Pd2CaSi3 (C2/m) by r²SCAN → (ρλ)_max (worst transport axis) 49.0 ×10⁻¹⁶ Ω m²
Yb2BaO4 (Pnma) by r²SCAN → calculated electronic band gap 0.48 eV